{"formula": "CaNi4Sb2", "sg": "I4/mcm", "xc": "DFT-r2SCAN", "energy of formation [eV per atom]": -0.38}